Calculated properties

interstitially B-doped Σ5 (310)[001] symmetric tilt GB in CsCl-type RuAl, solute concentration per unit boundary area: 1.18 nm⁻² by DFT-r2SCAN (remark: not checked against measurements) → segregation energy relative to the equivalent site in bulk RuAl (negative if bound), most stable site -1.36 eV
gas-phase dissociative electron attachment e⁻ + SnMe3(SiH3) → SnMe3 + SiH3⁻ by ωB97M-V//ωB97X-D3(BJ) (remark: not checked against measurements) → thermochemical threshold at 0 K 1.44 eV
α-cristobalite SiO2(101) with 4.9 F per nm², etch step (*O)3SiF + HF(g) + HF(g) → (*O)2SiF2 + *OH + HF(g) (HF breaking the Si-O back bond, with a second HF as the proton's relay), 1.63 nm² cell by r2SCAN+rVV10 → vacuum-referenced energy of the slab's highest occupied state after reaction and desorption of any volatile product -9.19 eV, lowest unoccupied eigenvalue of the reacted slab, referenced to the vacuum level, with no gas-phase products present -2.15 eV, outward surface dipole change per cell from before to after the step, with any gas-phase product removed 0.16 e Å
bare monoclinic HfO2(-111), Hf atom (in Cl3Hf; bonded to 3 Cl, and to 2 O of the surface) of the adsorbed product of the step HfCl4 → HfCl3* + Cl*, coverage 0.76 per nm² by PBEsol ΔSCF on r2SCAN+rVV10 geometries (remark: not checked against measurements; the product may have lower forms; less sure for a transition metal in a compound) → Hf 4f7/2 binding energy shift relative to Hf bonded to 4 Cl in gas-phase HfCl4 -2.04 eV
isolated neutral Mg–Ar atom pair, lowest-energy electronic solution found, interaction potential in units of the bare nucleus–nucleus Coulomb energy by scalar-relativistic r2SCAN (remark: not checked against measurements) → screening function χ at an internuclear separation of 0.9 Å 0.0274, screening function χ at an internuclear separation of 1 Å 0.0218, screening function χ at an internuclear separation of 1.1 Å 0.0171, screening function χ at an internuclear separation of 1.2 Å 0.0131, screening function χ at an internuclear separation of 1.3 Å 0.00981, screening function χ at an internuclear separation of 1.4 Å 0.00726
gas-phase dissociation Si(NMe2)3(OiPr) → Si(NMe2)3 + OiPr by PBE0-D3(BJ)//ωB97X-D3(BJ) (remark: not checked against measurements) → dissociation energy at 0 K 4.97 eV
the reactant complex of the gas-phase abstraction NiCl2 + CH3 → NiCl + CH3Cl, doublet by r2SCAN-D4//ωB97X-D3(BJ) (remark: not checked against measurements; spin-contaminated) → enthalpy minus the summed enthalpies of the isolated reactants, all at 298 K -133.4 kJ mol⁻¹
amorphous Al2O3 with 7.2 OH/nm², reaction O-[C4H12NSi]* + MoOCl4 → O-MoOCl3* + [C4H12NSi]Cl at a full inhibitor layer of bis(dimethylamino)dimethylsilane (bound by SiMe2(NMe2)2 + H* → SiC4H12N* + C2H7N; 1.8 per nm²), less one molecule per cell,, surface cell area 1.11 nm², p = 10 Pa by transition-state theory on rev-vdW-DF2//r2SCAN+rVV10 (remark: not checked against measurements; an unconfirmed saddle; one patch of a glass that a learned potential made; other bonds change too; the slab has a lower form; with estimated vibrations) → lg(r_net / s⁻¹) per site, competing pathways excluded, T = 250 °C 2.7, lg(r_net / s⁻¹) per site, competing pathways excluded, T = 400 °C 1.8, lg(r_net / s⁻¹) per site, competing pathways excluded, T = 550 °C 1.3